Simulation summary

tetragonal Ti2CrPd (space group P4/mmm, tetragonal) | DFT (r2SCAN) | computed bandgap 0.0 eV
tetragonal SrZnAsF (space group P4/nmm, tetragonal) | hybrid DFT (HSE06) | computed smallest valence-to-conduction band separation at the same k-point 1.51 eV | computed band gap including spin-orbit coupling 1.40 eV